* Ti₆Sn₂O(110) slab (I4/mmm, #139): r2SCAN E_surf 1.61 J/m^2
* HfNi₂Si₃(110) slab (I4/mmm, #139), spin-unpolarized: r2SCAN E_surf 2.08 J/m^2
* Li3LuI6 (C2): HSE06 calculated VBM–CBM gap 4.46 eV
* Ti5CuSb3 (P63/mcm), (11-22) surface: r2SCAN work function 3.96 eV
* CdGaSbS (R3m, #160): HSE06+D3 mean atomic volume 26.1 Å3/atom
* Ti₅Nb₃ (P4/mmm, #123): r²SCAN, from the Fermi surface average Drude plasma frequency 3.20 eV
* HgCd₂S₃ (Cc, #9), temperature: 300, bands: hse06, carriers: electrons, doping: 18: strained cells' stresses (r²SCAN) longitudinal modulus used as AMSET input 81 GPa
* RuBe₄(100) slab (Cmcm, #63): PBEsol work function 5.08 eV
* Zr3Al2O (P4132): Boltzmann equation in r²SCAN relative coherence contribution to the lattice thermal conductivity at 300 K (BTE, r2SCAN) 1.68 %, mean fractional phonon linewidth ⟨Γ/ω⟩ at T = 300 K from r²SCAN 0.5 %
* Sc₄RhIn (F-43m, #216), wavelength: 633, thickness: 10: PBEsol smallest principal value of ħω_p 1.08 eV, middle principal plasma frequency normalised by the highest 1, reflectivity at 633 nm 56 %, negative of the ratio of the real to the imaginary part of the permittivity at 633 nm 0.03, lightness index L* 79, CIELAB a* -1
* Sc₂IrIn (Fm-3m, #225): r2SCAN compression modulus 121 GPa
* Th₂C (Fd-3m, #227): r2SCAN (remark: the magnetic order is undecided) maximum local magnetic moment 0.06 μ_B, J_s 0.09 T, modulus of the electron spin polarization P(E_F) 21 %
* Y₃Hf₂N₄(101) slab (C2/m, #12): r2SCAN E_surf 1.49 J/m^2
* Y₄SbTe₃ (Pm-3m, #221): r2SCAN density 6.08 g/cm3, energy relative to the most stable decomposition products 15 meV/atom, density of states at the Fermi level 0.50 per eV per atom
* cubic KAlO₂: r2SCAN magnetic moment 0.00 μ_B/atom
* Ba₃Nb₄O₁₂ (Im-3m, #229): anisotropic Eliashberg theory in r²SCAN anisotropic Migdal–Eliashberg critical temperature T_c (r²SCAN, SOC-corrected where applicable) 0.0 K
* MgCdSi2P4 (I-4): r²SCANh (remark: without LO-TO splitting) maximum zone-center phonon frequency (no LO-TO splitting) 488 cm^-1
* weberite-type Ba₂U₂O₇(001) slab: r2SCAN E_surf 1.13 J/m^2
* CsY₃Cu₂Te₆ (C2/m, #12): r2SCAN density 5.41 g/cm3, energy relative to the most stable decomposition products 10 meV/atom, cohesive energy 4.16 eV/atom
* C14 Laves phase TaFe₂: r²SCAN+DMFT at 600 K with a fixed double counting resistivity change with the assumed scattering rate scaled by 0.1 46 %
* SrCd₃O₄ (Cmmm, #65), gap: HSE06, wavelength: 589, thickness: 500: r2SCAN calculated Kane energy parameter of the lowest vertical band-to-band transition 0.00 eV
* Cd₃MnTe₄ (Pmm2, #25): r²SCAN+rVV10 compression modulus 43 GPa
* P₄O₇S (P-1, #2): r²SCAN+rVV10 E_f -1.72 eV/atom
* Ba₄BiAsO (I4mm, #107): a photodiode's simulation (drift-diffusion, with HSE06's gap and carriers and r²SCAN+rVV10's spectrum) photodiode 3 dB bandwidth 4.02 GHz, η × f_3dB 4.02 GHz, photodiode saturation current density 605.7 A/cm², QE at 850 nm 100 %
* monoclinic Gd₂Mo₃O₁₂: HSE06, on the structure from r²SCAN+U ion-clamped dielectric constant 3.89
* La₄O₄Se₂S (Amm2, #38), temperature: 300: HSE06 lattice contribution to the thermal conductivity at 300 K, maximum over all directions (Boltzmann transport, HSE06) 5.19 W/mK, Tr(κ_L)/3 of the isotope-pure crystal at 300 K from the phonon Boltzmann equation with HSE06 3.72 W/mK, four-phonon scattering fraction for heat-carrying phonons at 300 K (BTE, HSE06) 7.2 %, HSE06 BTE mean free path Λ_50 at 50% thermal conductivity accumulation at 300 K 12.1 nm, phonon thermal conductivity along a at 300 K from the BTE with HSE06 force constants 3.87 W/mK, BTE-calculated LTC along the b axis at 300 K using HSE06 5.19 W/mK
* Ti8C3N4 (R-3m), spin-orbit: if heavy: isotropic Eliashberg theory in r²SCAN isotropic Migdal–Eliashberg critical temperature 0.0 K
* NaCuTe (P4/nmm, #129): r2SCAN magnetic moment 0.00 μ_B/atom
* Rb₃Au₃P₂ (R-3m, #166): PBEsol, with HSE06's band energies weighted hole mobility μ(m*_DOS/m_e)^(3/2) 33 cm²/(V s), basal-plane hole mobility (tetragonal, trigonal or hexagonal crystal) 9 cm²/(V s)
* Ag₃Ge₅P₆ (I-43m, #217): HSE06 calculated smallest valence-to-conduction band separation at the same k-point 0.97 eV [lab value: band gap = 0.76 eV (single crystal, p-type)]
* BaAu₃Cd₂ (Pnma, #62): r2SCAN compression modulus 59 GPa
* Rb₂HgSnS₄ (C2, #5): DD-RSH-CAM with spin-orbit coupling calculated difference between the lowest direct and fundamental band gaps (E_dir − E_g) in DD-RSH-CAM 0.09 eV